{"formula": "a-Ga2O3", "case": "O atom (bonded to 3 Ga; 2.71 Å from the defect) at interstitial H (charge -1; as a hydroxyl; nearest metals Ga at 2.3 Å, Ga at 2.5 Å, Ga at 2.6 Å, Ga at 2.9 Å and Ga at 3.2 Å)", "xc": "LAK on r2SCAN geometries", "remark": "such values missed their lab check; a learned potential made the glass; metals trap two of the electrons, and in HSE06 such forms are almost never as stable as charge +1; includes a lasting rearrangement of the glass", "quadrupole coupling C_Q of ¹⁷O [MHz]": 5.51}
{"formula": "a-In–Ga–Zn–O with cation ratio In:Ga:Zn = 2:1:1", "case": "O atom (bonded to 1 In, 1 Ga and 1 Zn; 2.85 Å from the defect) at an O vacancy (charge 0; the missing O was bonded to 1 In and 2 Ga; nearest metals In at 1.5 Å, Ga at 1.7 Å, Ga at 2.8 Å, Zn at 3.2 Å and Zn at 3.3 Å)", "xc": "r²SCAN", "remark": "such values missed their lab check; a learned potential made the glass", "quadrupole coupling C_Q of ¹⁷O [MHz]": 5.14, "field-gradient asymmetry η": 0.51}
{"formula": "a-InGaO (In:Ga = 1:2)", "case": "O atom (bonded to 3 Ga at 1.86 to 1.95 Å), defect-free, quenched sample 1", "xc": "HSE06 on r2SCAN geometries", "remark": "such values missed their lab check; a learned potential made the glass", "quadrupole coupling C_Q of ¹⁷O [MHz]": 4.51}
{"formula": "a-In–Ga–Zn–O with cation ratio In:Ga:Zn = 3:1:1", "case": "O atom (bonded to 2 In, 1 Ga and 1 Zn; 3.96 Å from the defect) at interstitial H (charge -1; as a hydroxyl; nearest metals In at 2.4 Å, In at 2.5 Å, In at 2.9 Å, Ga at 2.9 Å and Ga at 3.3 Å)", "xc": "r²SCAN", "remark": "such values missed their lab check; a learned potential made the glass; metals trap two of the electrons, and in HSE06 such forms are almost never as stable as charge +1; the sign means little, as η is near 1", "quadrupole coupling C_Q of ¹⁷O [MHz]": -1.19, "field-gradient asymmetry η": 0.90}
{"formula": "amorphous InGaZnO4", "case": "O atom (bonded to 1 In and 2 Zn; 3.62 Å from the defect) at interstitial H (charge +1; as a hydroxyl; nearest metals Zn at 2.5 Å, Ga at 2.5 Å, In at 2.6 Å, Zn at 2.6 Å and In at 2.9 Å)", "xc": "HSE06 on r2SCAN geometries", "remark": "such values missed their lab check; a learned potential made the glass; includes a lasting rearrangement of the glass", "quadrupole coupling C_Q of ¹⁷O [MHz]": 6.43}
{"formula": "amorphous In-Zn oxide (In:Zn = 1:1)", "case": "O atom (bonded to 2 In and 1 Zn; 3.37 Å from the defect) at an O vacancy holding one H (charge -1; as H on metal; the missing O was bonded to 3 In and 1 Zn; nearest metals In at 1.7 Å, In at 2.3 Å, In at 2.5 Å, In at 2.5 Å and Zn at 3.5 Å)", "xc": "LAK on r2SCAN geometries", "remark": "such values missed their lab check; a learned potential made the glass; it may ionize in a larger cell; metals trap two of the electrons, and in HSE06 such forms are almost never as stable as charge +1", "quadrupole coupling C_Q of ¹⁷O [MHz]": 3.71}
{"formula": "amorphous In-Ga-Zn oxide (In:Ga:Zn = 1:3:2)", "case": "O atom (bonded to 2 Ga and 1 Zn; 2.34 Å from the defect) at an O vacancy (charge +2; the missing O was bonded to 3 Ga; nearest metals Ga at 2.3 Å, Ga at 2.6 Å, Ga at 2.8 Å, Ga at 2.8 Å and Zn at 2.9 Å)", "xc": "LAK on r2SCAN geometries", "remark": "such values missed their lab check; a learned potential made the glass", "quadrupole coupling C_Q of ¹⁷O [MHz]": 5.34}
{"formula": "amorphous In2O3", "case": "O atom (bonded to 3 In; 2.81 Å from the defect) at interstitial H (charge -1; as a hydroxyl; nearest metals In at 2.6 Å, In at 2.7 Å, In at 3.0 Å, In at 3.1 Å and In at 3.2 Å)", "xc": "HSE06 on r2SCAN geometries", "remark": "such values missed their lab check; a learned potential made the glass; it may ionize in a larger cell; metals trap two of the electrons, and in HSE06 such forms are almost never as stable as charge +1; includes a lasting rearrangement of the glass", "quadrupole coupling C_Q of ¹⁷O [MHz]": 5.65}
{"formula": "a-InZnO (In:Zn = 1:3)", "case": "O atom (bonded to 1 In and 3 Zn; 3.05 Å from the defect) (the higher in coupling of 2 such) at an O vacancy (charge 0; the missing O was bonded to 1 In and 3 Zn; nearest metals Zn at 1.4 Å, Zn at 1.8 Å, In at 2.0 Å, Zn at 2.5 Å and Zn at 3.1 Å)", "xc": "r²SCAN", "remark": "such values missed their lab check; a learned potential made the glass; the structure isn't a minimum in HSE06", "quadrupole coupling C_Q of ¹⁷O [MHz]": 2.07, "field-gradient asymmetry η": 0.54}
{"formula": "a-InZnO (In:Zn = 2:1)", "case": "O atom (bonded to 4 In; 2.71 Å from the defect) at an O vacancy holding one H (charge +1; as H on metal; the missing O was bonded to 4 In; nearest metals In at 2.1 Å, In at 2.2 Å, In at 2.6 Å, In at 3.0 Å and In at 3.5 Å)", "xc": "HSE06 on r2SCAN geometries", "remark": "such values missed their lab check; a learned potential made the glass", "quadrupole coupling C_Q of ¹⁷O [MHz]": -2.29}
{"formula": "a-InGaO (In:Ga = 1:5)", "case": "O atom (bonded to 1 In and 2 Ga; to 2 In and 2 Ga without the defect; 2.76 Å from the defect) at interstitial H (charge +1; as a hydroxyl; nearest metals Ga at 2.3 Å, Ga at 2.4 Å, Ga at 2.5 Å, In at 3.1 Å and In at 3.2 Å)", "xc": "LAK on r2SCAN geometries", "remark": "such values missed their lab check; a learned potential made the glass; the sign means little, as η is near 1", "quadrupole coupling C_Q of ¹⁷O [MHz]": 2.93}
{"formula": "amorphous In-Ga oxide (In:Ga = 3:1)", "case": "O atom (bonded to 2 In and 2 Ga at 1.89 to 2.35 Å), defect-free, quenched sample 2", "xc": "r²SCAN", "remark": "such values missed their lab check; a learned potential made the glass", "quadrupole coupling C_Q of ¹⁷O [MHz]": 3.86, "field-gradient asymmetry η": 0.54}